* orthorhombic titanium monosilicide (Cmmm), (010) slab, d_slab = 6.2 Å: r²SCAN surface formation energy 1.1 J m-2
* tetragonal Pd4P (I41/a), (001) slab, d_slab = 5.6 Å: PET-OMAD-S (machine-learned potential) surface formation energy 1.7 J m-2
* monoclinic FeIr2Ni8 (C2/m), (110) slab, d_slab = 10.3 Å: MACE-MPA-0 (machine-learned potential) surface formation energy 2.7 J m-2
* hexagonal SrPd2In (P63/mmc), (11-20) slab, d_slab = 9.2 Å: PET-OMat-S (machine-learned potential) surface formation energy 0.8 J m-2
* rhombohedral NiCu2Sn4 (R-3m), (0001) slab, d_slab = 8.8 Å: GGA-PBEsol surface formation energy 0.8 J m-2
* rhombohedral Zr2GaC (R-3m), (11-20) slab, d_slab = 8.2 Å: GGA-PBEsol surface formation energy 2.3 J m-2
* tetragonal HfZr4Zn (P4/mmm), (110) slab, d_slab = 8.9 Å: r2SCAN+SOC surface formation energy 1.6 J m-2
* monoclinic FeCoPt2 (Cm), (010) slab, d_slab = 8.0 Å: SevenNet-l3i5 (machine-learned potential) surface formation energy 2.1 J m-2
* monoclinic LaIn3Bi2 (C2/c), (001) slab, d_slab = 13.8 Å: HSE06 (remark: doubtful: it includes the strain energy of another functional's geometry) surface formation energy 0.3 J m-2
* hexagonal U2Co3Si (P63/mmc), (10-10) slab, d_slab = 4.4 Å: rVV10 (remark: doubtful: it includes the strain energy of another functional's geometry) surface formation energy 2.3 J m-2
* monoclinic Pt2AuAg8 (C2/m), (001) slab, d_slab = 6.1 Å: r²SCAN surface formation energy 1.5 J m-2
* monoclinic PbSn4Se5 (C2/m), (100) slab, d_slab = 6.1 Å: LDA (remark: doubtful: it includes the strain energy of another functional's geometry) surface formation energy 0.5 J m-2